DFT results

Compound; Symmetry; System; Functional; Remark; Result
Ru₂Cl₃Br₃; #6; -; DFT (LDA); doubtful; density of states within about 0.4 eV of the Fermi level 0.587 states/eV per atom
La₂Zn₁₇; #166; uniaxial strain ε = +0.75% along [11̄00]; DFT (LDA); -; density of states within about 0.4 eV of the Fermi level 0.262 states/eV per atom
ZrCo₆Ge₆; #191; -; DFT (PBE); -; density of states within about 0.4 eV of the Fermi level 0.713 states/eV per atom
TaNbW2Se8; P-6m2; -; GFN1-xTB (tight binding); -; density of states within about 0.4 eV of the Fermi level 0.523 states/eV per atom
RuPdIr₂Si₈; #10; 2.5 GPa; optB88-vdW; -; density of states within about 0.4 eV of the Fermi level 0.360 states/eV per atom
ZrWO4; P2/c; -; DFT (r2SCAN); -; density of states within about 0.4 eV of the Fermi level 0.595 states/eV per atom
Sn₂Si₆C₇Ge; #156; -; DFT (LDA); doubtful; density of states within about 0.4 eV of the Fermi level 0.116 states/eV per atom
AlBAs₂; #38; -; PBE+D3(BJ); -; density of states within about 0.4 eV of the Fermi level 0.114 states/eV per atom
gamma-Nb₅Si₃; -; -; LAK; -; density of states within about 0.4 eV of the Fermi level 0.600 states/eV per atom
Ti₂S₂TeSe; #156; -; PBE+D3(BJ); -; density of states within about 0.4 eV of the Fermi level 0.382 states/eV per atom
Ru₃IrO₈; #65; (010) plane strained biaxially by +2%; DFT (PBE); -; "density of states within about 0.4 eV of the Fermi level 0.599 states/eV per atom; energy relative to the unstrained cell 15.79 meV/atom; mean in-plane stress, positive in tension 11.70 GPa"
Mo₃ReS₄Se₄; #156; -; r²SCAN+rVV10; -; "density of states within about 0.4 eV of the Fermi level 0.180 states/eV per atom; spin polarisation near the Fermi level 46.02 %; largest spin moment on one atom 0.746 μB"
Fe2InSb; P-6m2; -; DFT (PBEsol); -; "density of states within about 0.4 eV of the Fermi level 0.814 states/eV per atom; spin polarisation near the Fermi level -29.82 %; largest spin moment on one atom 2.172 μB"
Ag5CuSn6; P-3m1; -; PBE+D3(BJ); -; density of states within about 0.4 eV of the Fermi level 0.354 states/eV per atom
beta-brass (CuZn); Pm-3m; -; DFT (LDA); -; density of states within about 0.4 eV of the Fermi level 0.251 states/eV per atom
Cu2CoSnSe4; Fmm2; at 4.5 GPa; DFT (r2SCAN); -; "density of states within about 0.4 eV of the Fermi level 0.201 states/eV per atom; largest spin moment on one atom 2.097 μB"